DFT results

Calculations on ClF₃ adsorbed on the bare a-InGaZnO₄ surface (a = amorphous) (coverage 0.86 per nm², reacted: split into F2Cl (on In and O) and F (on Zn), 1 Cl-F bond opened) with rev-vdW-DF2//r2SCAN+rVV10 (remark: not checked against measurements; one small patch, and a learned potential made the glass; other products may be lower) yield a reactive adsorption energy from the gas (negative if exothermic) of -2.42 eV.
Calculations on nitrogen on the oxygen site (NO) in α-Al₂O₃ (space group R3̄c, #167) (charge +2, spin 1/2, about C1 symmetry, nucleus: O with 1 N at 1.44 Å and 3 Al at 1.86 to 2.15 Å, 1.44 Å from the atom with the most spin) with r2SCAN on HSE06 geometries (remark: in a test radical the isotropic part was over 25% off the all-electron value) yield an isotropic ¹⁷O hyperfine coupling a of -12.9 MHz and an axial ¹⁷O hyperfine coupling b (A∥ = a + 2b) of -12.8 MHz.
Calculations on the isolated neutral Zr–Xe diatomic system (lowest unrestricted SCF solution located) with scalar-relativistic r2SCAN yield an expectation value of S² (0.8 Å apart) of 0.00, an expectation value of S² (0.9 Å apart) of 0.00, an expectation value of S² (1 Å apart) of 2.01, an expectation value of S² (1.1 Å apart) of 2.01, an expectation value of S² (1.2 Å apart) of 0.00 and an expectation value of S² (1.3 Å apart) of 2.01.
With RPBE, we obtain for the Σ21 (541)[-111] symmetric tilt grain boundary in CsCl-type NiAl (remark: not checked against measurements) a work of separation of 2.13 J/m².
With PBE0-D3(BJ), we obtain for gaseous Cr(dmap)3 (dmap: 1-dimethylamino-2-propoxo) an energy of the broken-symmetry doublet relative to the quartet of 75.8 kJ/mol.
Calculations on the gas-phase ion-pair formation e⁻ + toluene → CH2Ph⁺ + H⁻ + e⁻ with B2GP-PLYP-D3(BJ)//ωB97X-D3(BJ) (remark: not checked against measurements) yield a thermochemical threshold energy at 0 K of 10.37 eV.
With harmonic transition-state theory on optB88-vdW//rev-vdW-DF2, we obtain for the reaction CN* → C* + N* on Rh(111) (remark: the same calculation in rev-vdW-DF2 missed its lab check on barriers) a log10 of the forward rate constant in s⁻¹ (200 °C) of -3.3, a log10 of the forward rate constant in s⁻¹ (300 °C) of -0.6, a log10 of the forward rate constant in s⁻¹ (400 °C) of 1.3 and a log10 of the backward rate constant in s⁻¹ (300 °C, per site at unit coverages) of -2.8.
Calculations on a substrate-free ZrO₂ film 6 cation layers thick, cut parallel to the (001) plane of the monoclinic P21/c crystal (1 HF adsorbed on each surface per 27 Å² cell) with one-shot HSE06 on r2SCAN+rVV10 orbitals and geometries (remark: not checked against measurements; sensitive to the arrangement of H; the k-mesh can miss a band edge) yield an electron affinity (from the bulk band edge, mean of both faces) of 3.22 eV.
Calculations on wurtzite GaN co-doped with Ca (8.33% of cation sites) and Ti (8.33% of cation sites) ((0001) film, equibiaxial strain +2%, one SQS realization, cell contents Ga₄₀Ca₄Ti₄N₄₈) with r2SCAN+rVV10 yield an effective coordination number of N of 3.8 and a mean bond length of N of 1.971 Å.
Calculations on Cu(CF3C(O)CC(CF3)O) adsorbed on Al-terminated θ-CuAl2(001) with optB88-vdW//rev-vdW-DF2 (remark: the same calculation in rev-vdW-DF2 missed its lab check) yield a formation energy (against Cu(s), H2O(g), CH4(g), HF(g) and H2(g)) of 7.46 eV.
With transition-state theory on optB88-vdW//r2SCAN+rVV10, we obtain for the reaction Hf(NMe2)4 → Hf(NMe2)3* + NMe2* (Hf(NMe2)4 = tetrakis(dimethylamido)hafnium) at a full inhibitor layer of diethyl sulfide (bound by Et2S → C2H5S* + C2H5*; 2.5 per nm²), less one molecule per cell, on clean (0001) facet of Ru (1.57 nm² surface unit cell, gas-phase pressure of 10 Pa) (remark: not checked against measurements; the inhibitors move aside, over an unknown barrier; the product can fall back, so it assumes a further step that takes 1 s; the top may be a constrained point on the way into the layer; with estimated vibrations) a log10 of the net rate per site in s⁻¹, ignoring competing reactions (150 °C) of -7.9, a log10 of the net rate per site in s⁻¹, ignoring competing reactions (250 °C) of -10.0 and a log10 of the net rate per site in s⁻¹, ignoring competing reactions (350 °C) of -11.6.
With ωB97X-D3(BJ), we obtain for gaseous GaMe3(PMe3)⁺ (doublet, cation of: trimethyl(trimethylphosphine)gallium) a largest C-Ga-P angle of 110 degrees.